r²SCAN+rVV10//rev-vdW-DF2 predicts that SiH4 adsorbed on Si-terminated CoSi2(111) precovered with 3.4 (EtCp) per nm² (1.49 nm² cell) (remark: the same calculation in rev-vdW-DF2 missed its lab check on clean surfaces; the layer has a lower arrangement that the search missed) has an adsorption energy (negative if bound) of -0.25 eV.